Computed values

We ran PBEsol on K2NaH3Cl6 (C2/m) and found that its KHCl₂–NaHCl₂ mixing energy (R3̄m endmembers as reference) is 2.667 meV/atom.
We ran PBEsol on a (112̄0) slab of Ru₃Pt₂Ni (P3m1, no. 156) (6.8 Å slab) and found that its computed band gap is 0.00 eV.
We ran r2SCAN+SOC on TaMoS3Se (P-3m1) and found that its mean density of states in a window of roughly ±0.4 eV centred on EF is 0.305 states/eV per atom.
We ran HSE06+D3(BJ) on a 2D sheet of V₂O₅ (P2₁/c, no. 14) (2-layer slab) and found that its electron effective mass m* is 0.96 m_e.
We ran r2SCAN+D3(BJ)-ATM on the neutral V_Mg defect (next to 3 S and 1 Se) in Mg₃Zn₄S₂Se₅ (R3m, no. 160) (42-atom supercell) (remark: doubtful: the moment doesn't fit the electron count, so bands are partly filled on this k-mesh) and found that its total spin moment per cell is 1.75 Bohr magnetons and its maximum local spin moment is 0.443 Bohr magnetons.
We ran LDA on a 2D sheet of Ge₂SeTe (Pmc2₁, no. 26) (1L) and found that its VBM depth below vacuum is 4.62 eV.
When a neutral Br vacancy (site 2 of 2) in MnBr2 (P63mc) (24-atom cell, Br-rich) is calculated with HSE06 (remark: doubtful: it includes the strain energy of another functional's geometry), the defect formation energy is 3.73 eV.
When Hf2SnSiO8 (Imm2) is calculated with r2SCAN, the computed band gap is 3.28 eV.
We ran HSE06 on the (11-20) surface of CsRbY2Se4 (P-6m2) (4.2 Å film) and found that its E_vac − E_CBM is 2.09 eV.
When Pt₂Cu (Pnma, no. 62) is calculated with HSE06, the mean density of states in a window of roughly ±0.4 eV centred on EF is 0.563 states/eV per atom.
When a (100) slab of BaHgAsF (P4/nmm, no. 129) (4.4 Å slab) is calculated with PBEsol, the surface energy per unit area is 0.53 J/m2.
We ran HSE06 on a (101) slab of MgY₅Sc₄ (P4/mmm, no. 123) (10.2 Å slab) (remark: doubtful: it includes the strain energy of another functional's geometry) and found that its surface energy per unit area is 1.04 J/m2.